Formula & System & Theory & Remark & Average Bader charge of the cations in cation plane 13 [e] & Average Bader charge of the cations in cation plane 14 [e] & Average Bader charge of the cations in cation plane 15 [e] & Average Bader charge of the cations in cation plane 16 [e] & Average Bader charge of the cations in cation plane 17 [e] \\
\hline
tetragonal-phase (P4mm) BaTiO3(001) with SrO-terminated SrIrO3(001) top and bottom contacts shorted together & 17 cation planes thick, ending in TiO2, cubic perovskite SrIrO3 strained to fit the film, abrupt single-domain model, planes counted from the interface that the polarization points away from & r²SCAN+rVV10 & not checked against measurements & 2.30 & 1.56 & 2.30 & 1.56 & 2.29 \\
a shorted capacitor of tetragonal (P4mm) KNbO3 (001) between Ag(001) electrodes & 17 cation planes thick, ending in NbO2, fcc Ag strained to fit the film, abrupt single-domain model, polarity named as it started, planes counted from the interface that the polarization points away from & r²SCAN+rVV10 & not checked against measurements; the film lost most of its polarization as it relaxed & 2.80 & 0.83 & 2.79 & 0.83 & 2.68 \\